Simulation summary

orthorhombic Ge3NiY in Cmmm, #65; DFT-r2SCAN; ρ 6.80 g/cc; energy relative to competing phases -11 meV/atom; crystal binding energy relative to isolated atoms 4.69 eV per atom; total density of states (TDOS) at EF 0.25 per eV per atom
inverse perovskite Ba3OPb in Pm-3m, #221; r2SCAN+rVV10; ρ 6.50 g/cc; energy relative to competing phases -66 meV/atom; crystal binding energy relative to isolated atoms 4.17 eV per atom; total density of states (TDOS) at EF 0.02 per eV per atom
orthorhombic ordered MnSe0.75S0.25 in Pmm2, #25; r2SCAN+rVV10; ρ 5.40 g/cc; energy relative to competing phases 10 meV/atom; crystal binding energy relative to isolated atoms 4.09 eV per atom
tetragonal Al4Ca3Sc5 in P4/mmm, #123; DFT-PBEsol; ρ 2.63 g/cc; total density of states (TDOS) at EF 0.64 per eV per atom